[HSE06 hybrid DFT] AIS (Pna2₁, orthorhombic), (100) face, slab thickness = 14.0 Å: ionization energy = 6.33 eV
[PET-MAD-S 1.6+D3(BJ) (machine-learned potential)] BiAt (C2/m, monoclinic), selenium substitutional on bismuth (3-fold site), 1-in-12 replacement: substitution energy = -0.38 eV
[r2SCAN meta-GGA] Al₃PAs₂ (Pm, monoclinic), tellurium substitutional on phosphorus (site 1 of 2), 1-in-8 replacement (remark: doubtful: the k-mesh, or the interpolation on it, may be too coarse): substitution energy = 1.53 eV
[r2SCAN meta-GGA] Hf₂WTiO₈ (Pm, monoclinic): largest spin moment on one atom = 0.770 μB
[HSE06 hybrid DFT] CsKO8BrCl (R3m) (remark: doubtful: two programs disagree under PBEsol): mean distance from Br to its 4 nearest neighbours = 1.615 Å
[DFT (PBEsol)] Hf2TiTe6, sheet (remark: doubtful): density of states within about 0.4 eV of the Fermi level = 0.353 states/eV per atom
[DFT-LDA] Ta3Al2C (P4132), (001) surface, 5.3 Å film: work function = 3.86 eV
[r2SCAN meta-GGA] Ga₄NPAs₂ (I-42m, tetragonal), (100) face, slab thickness = 8.0 Å: surface energy = 1.35 J/m2